Calculations on alpha-GeTe (R3m) (at 3 GPa) with WC yield a theoretical electronic band gap of 0.36 eV. Measurements on GeTe (R3m) at ambient pressure find an optical gap of 0.8 eV (crystalline, approximate absorption edge, probably Burstein-shifted above the true gap).

With PBE0@PBE, we obtain for Ba3WO6 (R-3) (-0.8% biaxial strain in the (0001) plane) a theoretical electronic band gap of 5.47 eV.

With PBE0@PBE, we obtain for SnCdMgGeO6 (No. 146) (+1.5% biaxial strain in the (0001) plane) a theoretical electronic band gap of 3.79 eV.

Calculations on Cd4PbS5 (No. 12) with DFT (LDA) yield a theoretical electronic band gap of 0.45 eV.

With HSE06@PBE, we obtain for HfC (No. 186) (started as P63mc (form 2)) a theoretical electronic band gap of 1.33 eV.

With GW (G₀W₀@PBE), we obtain for Mg2ZnO3 (I4/mmm) a theoretical electronic band gap of 4.35 eV.

Calculations on AlCo6Ir2Ta3 (No. 8) with DFT-r2SCAN yield a theoretical electronic band gap of 0.00 eV.

With HSE06@PBE, we obtain for NbTaO5 (No. 11) (+1.6% biaxial strain in the (001) plane) a theoretical electronic band gap of 4.20 eV.

With DFT-PBE, we obtain for L12 MnPd3 (Pm-3m) a theoretical electronic band gap of 0.00 eV.

Calculations on Ni2La3B2N3 (No. 139) (-2.4% biaxial strain in the (001) plane) with rSCAN yield a theoretical electronic band gap of 0.00 eV. Measurements on unstrained Ni2La3B2N3 (I4/mmm) find a band gap of 0 eV (a metal, no gap).

With DFT-r2SCAN, we obtain for AuAg2CuIn12 (Pmm2) (at 2 GPa) a theoretical electronic band gap of 0.00 eV.

With DFT-PBEsol, we obtain for SnGeSi4 (Imm2) (-2.25% biaxial strain in the (001) plane) (remark: doubtful: the gap is so narrow that the bands may be crossed or inverted) a theoretical electronic band gap of 0.08 eV.

Calculations on rock-salt AlN with GW (G₀W₀@PBE) yield a theoretical electronic band gap of 5.82 eV. Measurements on AlN (P63mc) find a band gap of 6.0 eV (direct).

Calculations on Na3H6TaO7 (No. 146) with DFT (LDA) yield a theoretical electronic band gap of 4.08 eV.

Calculations on Ga3AlB4N4As4 (No. 187) with PBE+D3(BJ) yield a theoretical electronic band gap of 0.00 eV.

Calculations on Al4N3F3 (No. 5) (-2% biaxial strain in the (001) plane) with DFT-r2SCAN yield a theoretical electronic band gap of 3.86 eV.

Calculations on CuBa2HgO4 (No. 123) with BLYP yield a theoretical electronic band gap of 0.00 eV.

Calculations on Sr2NaSiI (No. 99) with DFT-HSE06 yield a theoretical electronic band gap of 0.27 eV.

With B3LYP, we obtain for La2O2S (No. 164) (on the lattice of Ho2O2S) a theoretical electronic band gap of 4.75 eV.

With DFT-PBEsol, we obtain for GaSn (No. 186) a theoretical electronic band gap of 0.00 eV.

Calculations on Al2O3 (No. 33) (+2% biaxial strain in the (001) plane) with DFT-HSE06 yield a theoretical electronic band gap of 6.60 eV. Experimentally, unstrained Al2O3 (hR10, R-3c) has a band gap of 8.7 eV (ceramic, >99% purity).

Calculations on a 2D form of Sn3GeSSe7 with PBE+D3(BJ) yield a theoretical electronic band gap of 0.52 eV.

With WC, we obtain for SnSi7 (No. 38) (-1% biaxial strain in the (001) plane) a theoretical electronic band gap of 0.00 eV.

Calculations on HfZrTi2Si4 (Pmmm) (at 3 GPa) with DFT-PBEsol yield a theoretical electronic band gap of 0.00 eV.